| compound | symmetry | system | theory | formation enthalpy [eV atom⁻¹] |
|---|---|---|---|---|
| ZnMnF4 | P21/c | - | r2SCAN+U | -2.75 |
| BaSrTeSe | R3m | - | r2SCAN+rVV10 | -2.21 |
| Sn7Al5Ti18N9 | Cm | - | r2SCAN | -1.11 |
| ordered CoAs0.25P0.75 | P21/m | - | r2SCAN | -0.42 |
| Cu2CaK2Ge2Se6 | C2 | - | r2SCAN | -0.91 |
| beta-Ta | P42/mnm | - | PBEsol | 0.01 |
| Ti9Zn2CdHgN8 | P2/m | - | r2SCAN | -1.51 |
| TiPtY2K2O8 | P21 | - | PBEsol | -2.46 |
| IrGa2Bi3O9 | P-1 | - | HSE06+D3 | -1.27 |
| InPt2Sb | P-6m2 | - | r2SCAN | -0.57 |
| V4TiMnO14 | R-3 | - | r2SCAN+U | -2.37 |
| HgBaS2 | Pmc21 | - | r2SCAN | -1.37 |
| Cr2InNa2S6 | C2/m | - | r2SCAN | -1.03 |
| LaNiSi2 | Cmcm | - | LDA | -0.88 |
| Zr4Tl2Te5 | P63/mmc | spin-unpolarized | r2SCAN+rVV10 | -0.85 |
| WScBaKO6 | F-43m | - | PBEsol | -2.83 |